Within rev-vdW-DF2//r²SCAN+rVV10, the etch step (*N)2(*NH)SiF + H2O(g) → (*N)(*NH)SiF(OH) + *NH (H2O breaking the Si-N back bond (to *N)) on amorphous Si3N4 with surface concentrations [F] = 4.3 nm⁻² and [NH] = 4.3 nm⁻² (site: Si, initial bonds: F 1.59 Å, N 1.69 Å, N 1.80 Å, N 1.84 Å, bond broken: 1.84 Å, cell area: 1.16 nm²) (remark: r2SCAN+rVV10 missed its lab check on barriers; its edge-sharing tetrahedra may be unusually reactive; one patch of a glass that a learned potential made; one site of one small amorphous model; the surface is metastable, as it has a lower form) is found to have an activation barrier (from the adsorbed state) of 1.25 eV, a transition-state energy (relative to the separated reactants) of 0.68 eV and a reverse barrier of 2.39 eV.

Within PBEsol ΔSCF on r²SCAN+rVV10 geometries, an O atom (bonded to C and Al, and to Zr of the surface) of intact adsorbed AlMe2(OiPr) on OH-terminated m-ZrO2(-111) (4.5 bridging OH nm⁻²) (adsorbed at an areal density of 0.75/nm²) (remark: not checked against measurements; a bond of the surface opens) is found to have a core-level O 1s binding-energy shift (relative to O bonded to C and Al in gaseous AlMe2(OiPr)) of -0.65 eV.

Within HSE06 on r²SCAN geometries, an O atom (bonded to 1 In and 2 Ga at 1.86 to 2.19 Å) in a-In–Ga–Zn–O with cation ratio In:Ga:Zn = 1:4:1 (quenched structure 3, no defects) (remark: such values missed their lab check; a learned potential made the glass) is found to have a quadrupole coupling C_Q of ¹⁷O of 3.97 MHz.

An O atom (bonded to 2 Si at 1.60 to 1.62 Å with an angle of 125°; 4.2 Å from the defect's centre; 2.8 Å into the amorphous SiO2 from the interface) at an O vacancy (charge 0; 2.9 Å into the amorphous SiO2 from the interface) in a stack of a-Al2O3 on a-SiO2 was studied in HSE06 ΔSCF (remark: atoms' shifts narrowly missed their lab check; one small model of the interface), where its core-level O 1s binding-energy shift (relative to the same atom without the defect) equals 0.02 eV.

Within r²SCAN on HSE06 geometries, an In–Ta defect pair (In_Hf–Ta_Hf) in monoclinic hafnia [No. 14] (charge -1, spin 1/2, about C1 symmetry, nucleus: O with 1 Ta at 2.02 Å and 2 Hf at 2.07 to 2.12 Å, 2.02 Å from the atom with the most spin) is found to have a quadrupole coupling eQVzz/h of ¹⁷O of -1.41 MHz and a net spin on the atom (in its Voronoi cell) of 0.028 electrons.

Within rev-vdW-DF2//r²SCAN+rVV10, the etch step (*Si)2(*SiI)SiI + I(g) → Si-I-Si, with the radical bridging the two atoms whose bond has parted (I• breaking the Si-Si back bond) on Si(100)-(2×1), with one I on each dimer atom (1.18 nm² cell) (remark: not checked against measurements; includes the strain of a crowded layer; other bonds change too; without the halogen atom's spin-orbit coupling) is found to have a reaction energy (from the separated reactants to the product) of 0.68 eV.

Within HSE06 on r²SCAN geometries, an O atom (bonded to 3 Ga; 3.70 Å from the defect) at an O vacancy (charge 0; the missing O was bonded to 2 Ga; nearest metals Ga at 1.4 Å, Ga at 1.6 Å, Ga at 2.7 Å, Ga at 3.6 Å and Ga at 3.6 Å) in Ga2O3 in the amorphous state (remark: such values missed their lab check; a learned potential made the glass) is found to have a quadrupole coupling C_Q of ¹⁷O of 5.70 MHz.

the polar Pca2₁ phase of HfO2 with 12.5 cat.% Sc and 6.25 cat.% Mo (zero stress, single Hf26Sc4Mo2O64 SQS, homogeneous polarization switching via the tetragonal phase) was studied in HSE06 on r²SCAN+rVV10 geometries (remark: the tetragonal structure is distorted), where its computed band gap (at the transition state) equals 3.31 eV.